AgHoRaS3 in C2/m; r2SCAN+rVV10; electron effective mass along [010] 0.33 mₑ; electron effective mass at 2° from the c axis 0.40 mₑ; electron mass in a direction 2° away from the perpendicular to the b–c plane 1.1 mₑ
MnGe3Br8 in R-3m; r2SCAN+U+rVV10; electron effective mass in the ab plane 0.33 mₑ; c-axis electron effective mass 3.1 mₑ
PaPb2Rb3S6 in C2/m; r2SCAN+rVV10; electron m* (∥ a) 43 mₑ
ScTlI4 in C2/m; r2SCAN+rVV10; electron effective mass along [010] 0.44 mₑ; electron m* (∥ a) 3.3 mₑ
K2NaNpF6 in P21/c; r²SCAN; electron effective mass at 13° from the c axis 0.62 mₑ; electron effective mass along [010] 0.63 mₑ; electron mass in a direction 13° away from the perpendicular to the b–c plane 0.64 mₑ
Na3LiTcO5 in P-1; r²SCAN; effective mass of electrons at an angle of 3° to the crystallographic b axis 6.5 mₑ; electron mass in a direction 14° away from the perpendicular to the b–c plane 30 mₑ
Pt2RbS3 in R-3m; r²SCAN; electron effective mass in the ab plane 0.43 mₑ; c-axis electron effective mass 1.3 mₑ
PaLiGeS4 in Imma; r²SCAN; electron effective mass along [010] 3.2 mₑ; electron m* (∥ a) 8.4 mₑ